We ran HSE06+D3(BJ) on C₇H₅IO₂ (P2₁) (under 1.5 GPa pressure) (remark: doubtful) and found that its average electron effective mass is 3.42 m₀.
When CdNZr₂ (Cmcm) is calculated with HSE, the DOS within ~0.2 eV of EF is 0.359 states/eV per atom.
When PPt₅Sn (P4/mmm) is calculated with GGA-PBEsol, the elastic tensor component C33 is 326.6 GPa, the elastic tensor component C44 is 19.38 GPa, the Poisson's ratio (Hill) is 0.410, the polycrystalline longitudinal sound velocity is 4.109 km/s, the transverse wave speed cT in a polycrystalline solid is 1.606 km/s and the Debye temperature ΘD from the average sound velocity is 216.6 K.
We ran SG4 on CaMgSb₂ (I4/mmm) and found that its ΔEf is -0.64 eV/atom.